DFT results

[r2SCAN] Al3Zr10Sb3 in P-62m: number of electrons in occupied 4d states per Zr atom = 3.1, DOS-weighted average of E − EF over occupied Zr 4d states = -1.68 eV, number of electrons in occupied 3p states per Al atom = 2.5, DOS-weighted average of E − EF over occupied Al 3p states = -1.90 eV, number of electrons in occupied 5s states per Sb atom = 1.4, DOS-weighted average of E − EF over occupied Sb 5s states = -10.41 eV
[r2SCAN] BiNaGeO4 in Pnma: number of electrons in occupied 6s states per Bi atom = 1.8, band center ε_6s − E_VBM of occupied Bi states = -8.15 eV, number of electrons in occupied 6p states per Bi atom = 1.3, band center ε_6p − E_VBM of occupied Bi states = -3.80 eV, number of electrons in occupied 4s states per Ge atom = 0.5, band center ε_4s − E_VBM of occupied Ge states = -6.90 eV